r²SCAN+rVV10 gives zinc-blende InP (F-43m) a Bader partial charge averaged over In sites of 0.97 e and a Bader partial charge averaged over P sites of -0.97 e.